Computed values

a 6-atom Nb cluster on bare TiN(111), ending in Ti, lowest form found, unreacted with the surface by DFT-PBEsol (remark: the same calculation in r2SCAN+rVV10 missed its lab check; a larger cell may hold a lower, longer shape; the slab's magnetism may be an artefact) → per-atom energy with the bulk metal as zero 0.69 eV, dissociation energy into adsorbed 4-atom and 2-atom clusters 0.96 eV, dissociation energy into adsorbed 3-atom and 3-atom clusters 1.47 eV
Co_5/α-cristobalite SiO2(101), Cl coverage 4.9 per nm², lowest form found, unreacted with the surface by r2SCAN+rVV10 (remark: this method missed its lab check; rests on an intact structure that is metastable against reacting with the surface; the heaped form may be barely stable, or a saddle; the reference is hcp Co, though this method puts fcc lower) → per-atom energy with the bulk metal as zero 2.59 eV
Al_n (n = 2) on bare rutile-phase TiO2(110), lowest form found, unreacted with the surface by r2SCAN+rVV10 (remark: this method missed its lab check; an atom lies within the surface; the lowest form lies wholly beneath the top layer; depends on the slab's thickness) → per-atom energy with the bulk metal as zero -1.26 eV, average energy per atom needed to remove all atoms of the cluster from the surface to vacuum as free atoms 5.00 eV
a 3-atom Co cluster on bare monoclinic ZrO2(-111), lowest form found, unreacted with the surface by r2SCAN+rVV10 (remark: this method missed its lab check; the reference is hcp Co, though this method puts fcc lower) → per-atom energy with the bulk metal as zero 1.92 eV
Co_3 on clean Ge(100)-p(2×2) with buckled dimers, lowest form found, including any reaction with the surface by DFT-PBEsol (remark: the same calculation in r2SCAN+rVV10 missed its lab check; an atom lies within the surface; it reacts with the surface, and a lower structure may well be missing) → per-atom energy with the bulk metal as zero 0.13 eV
Ir_3 cluster on the clean m-WO3(001) surface, lowest form found, unreacted with the surface by rev-vdW-DF2 (remark: the same calculation in r2SCAN+rVV10 missed its lab check) → per-atom energy with the bulk metal as zero 2.96 eV, average energy per atom needed to remove all atoms of the cluster from the surface to vacuum as free atoms 4.75 eV